DFT results

At the r2SCAN ΔSCF on r2SCAN+rVV10 geometries level, a surface Ga atom (bonded to 4 N, and to Al of the adsorbate; 1.1 Å below the adsorbate-free surface's top heavy atom) beside reacted AlMe3 (split into CH3Al (on Ga and N) and 2 × CH3 (on Ga)) on bare GaN(10-10) (coverage 1.01 per nm²) (remark: its lab check passed, but had no case like this; other products may be lower) shows an E_B(Ga 2p3/2) − E_B(substrate Ga 2p3/2) of 0.22 eV, an initial-state part of BE(Ga 2p3/2) − BE(substrate Ga 2p3/2) of 0.25 eV and a final-state component of the Ga 2p3/2 CLS (referenced to the substrate line) of -0.03 eV.